r2SCAN+rVV10 on r2SCAN geometries gives an extra Ba atom in porous OSG (SiCOH) with CH3:Si = 2:3 (for q = 0, averaged over cells with only the lowest-energy site of each counted) (remark: not checked against measurements; the glass is a bond-switching model) a solution energy with respect to elemental bulk Ba of -0.27 eV and an E_sol (ref. free Ba atom) of -2.46 eV.

r²SCAN predicts that the 10 O atoms (those within 4 Å of the defect) at an O vacancy (charge +2; the missing O was bonded to 1 Ga and 3 Zn; nearest metals Zn at 2.3 Å, Zn at 2.4 Å, Zn at 2.5 Å, Ga at 3.1 Å and Zn at 3.4 Å) in amorphous gallium-zinc oxide (1:5 Ga:Zn) (remark: not checked against measurements; a learned potential made the glass; includes a lasting rearrangement of the glass; without the cell's charged background, about 0.2 eV higher per unit of positive charge) has an average initial-state O 1s BE shift vs. the same atoms in the defect-free cell of 0.23 eV.